crystal, symmetry, system, functional, remark, result
trigonal ordered YPt₂In₀.₅Al₀.₅, No. 164, -, WC, -, density of states within about 0.2 eV of the Fermi level 0.514 states/eV per atom
Ti4MoCo3, P4/mmm, "(110) surface, 4.3 Å film", PBEsol, doubtful, density of states within about 0.2 eV of the Fermi level 1.079 states/eV per atom
Nb2C, P-3m1, "(11-20) surface, 6.2 Å film", optB88-vdW, -, density of states within about 0.2 eV of the Fermi level 0.861 states/eV per atom
orthorhombic Co₅Ta, No. 65, -, r2SCAN, -, density of states within about 0.2 eV of the Fermi level 0.624 states/eV per atom; spin polarisation near the Fermi level -62.78 %; largest spin moment on one atom 1.750 μB
tetragonal Ga₂PtIrBa, No. 129, "(100) surface, 6.6 Å film", optB88-vdW, doubtful, density of states within about 0.2 eV of the Fermi level 0.474 states/eV per atom
tetragonal RuW₄V₅, No. 123, -, AM05, -, density of states within about 0.2 eV of the Fermi level 0.582 states/eV per atom
tetragonal CuRhTi₆, No. 139, "(100) surface, 4.3 Å film", LDA, -, density of states within about 0.2 eV of the Fermi level 1.462 states/eV per atom
Sc2ZrN3, Immm, "(001) surface, 4.8 Å film", HSE06, -, density of states within about 0.2 eV of the Fermi level 0.238 states/eV per atom
tetragonal PdCo₅, No. 123, "(110) surface, 3.6 Å film", PBEsol, -, density of states within about 0.2 eV of the Fermi level 1.168 states/eV per atom; spin polarisation near the Fermi level -76.58 %; largest spin moment on one atom 1.903 μB
tetragonal CuNi₂Ru, No. 123, -, PBEsol, -, density of states within about 0.2 eV of the Fermi level 1.217 states/eV per atom; mean Fermi velocity 2.439 10⁵ m/s
zirconium diboride, -, "(101̄1) surface slab, about 13 Å thick, with Hf for the outermost Zr", v2-sregTM, -, density of states within about 0.2 eV of the Fermi level 0.203 states/eV per atom
L10 NiFe, No. 123, "(110) surface, 8.7 Å film", LDA, -, density of states within about 0.2 eV of the Fermi level 0.908 states/eV per atom; spin polarisation near the Fermi level -53.82 %; largest spin moment on one atom 2.905 μB
tetragonal SnNi₆TeSe, No. 107, -, BEEF-vdW, -, density of states within about 0.2 eV of the Fermi level 0.660 states/eV per atom
tetragonal CoLa₄Te₂, No. 139, -, WC, -, density of states within about 0.2 eV of the Fermi level 0.791 states/eV per atom
tetragonal CuAuPd₄, No. 123, "(110) surface, 11.7 Å film", r2SCAN+SOC, -, density of states within about 0.2 eV of the Fermi level 1.215 states/eV per atom
orthorhombic Ag₃Au, No. 63, "(001) surface, 7.1 Å film", TM, "doubtful: the k-mesh, or the interpolation on it, may be too coarse", density of states within about 0.2 eV of the Fermi level 0.544 states/eV per atom
trigonal Al₃Cu₂Co, No. 156, "(112̄0) surface, 5.4 Å film", PBEsol, -, density of states within about 0.2 eV of the Fermi level 0.643 states/eV per atom; spin polarisation near the Fermi level -28.77 %; largest spin moment on one atom 1.088 μB
hexagonal Co₅Fe, No. 189, "(101̄0) surface, 3.7 Å film", PBEsol, -, density of states within about 0.2 eV of the Fermi level 1.249 states/eV per atom; largest spin moment on one atom 2.547 μB
tetragonal Zn₂AuMg, No. 139, "(100) surface, 10.1 Å film", HISS+SOC, -, density of states within about 0.2 eV of the Fermi level 0.248 states/eV per atom
monoclinic AlPt₅, No. 12, "(110) surface, 10.9 Å film", PBEsol, -, density of states within about 0.2 eV of the Fermi level 0.992 states/eV per atom
tin arsenide, -, "(100) surface slab, about 8 Å thick, with Pb for the outermost Sn", LDA, doubtful, density of states within about 0.2 eV of the Fermi level 0.337 states/eV per atom
Ca2MgNi2, Immm, "(100) surface, 6.2 Å film", r2SCAN, doubtful, density of states within about 0.2 eV of the Fermi level 0.519 states/eV per atom
orthorhombic CuAg₅Au₆, No. 71, "(001) surface, 18.2 Å film", r2SCAN+rVV10, -, density of states within about 0.2 eV of the Fermi level 0.298 states/eV per atom
trigonal GaIr₃Sc₂, No. 164, "(101̄0) surface, 7.6 Å film", rev-vdW-DF2, -, density of states within about 0.2 eV of the Fermi level 0.593 states/eV per atom
tetragonal Ir₂USi₂, No. 129, "(100) surface, 6.1 Å film", HSE06, not the ground state, density of states within about 0.2 eV of the Fermi level 0.440 states/eV per atom; spin polarisation near the Fermi level 4.06 %; largest spin moment on one atom 2.462 μB
cubic RhRuZrHf, No. 216, "(110) surface, 6.9 Å film", optB88-vdW, doubtful, density of states within about 0.2 eV of the Fermi level 0.621 states/eV per atom
hexagonal PdHf₂P₂, No. 194, "(112̄0) surface, 7.8 Å film", r2SCAN, -, density of states within about 0.2 eV of the Fermi level 0.349 states/eV per atom
rhombohedral Ti₂Hf₂C₃N, No. 166, "(112̄0) surface, 7.9 Å film", PBEsol, -, density of states within about 0.2 eV of the Fermi level 0.303 states/eV per atom
SnAu, -, "(110) surface slab, about 15 Å thick, with Ag for the outermost Au", r2SCAN, -, density of states within about 0.2 eV of the Fermi level 0.428 states/eV per atom
tetragonal ZnLaSi, No. 109, -, r2SCAN, -, density of states within about 0.2 eV of the Fermi level 0.659 states/eV per atom
IrHf₂Si₂, -, "(100) surface slab, about 8 Å thick (on the ordered crystal's own axes), with Ru for the outermost Ir", PBEsol, -, density of states within about 0.2 eV of the Fermi level 0.616 states/eV per atom
hexagonal vanadium disilicide, -, "(112̄0) surface, 7.5 Å film", r2SCAN, -, density of states within about 0.2 eV of the Fermi level 0.600 states/eV per atom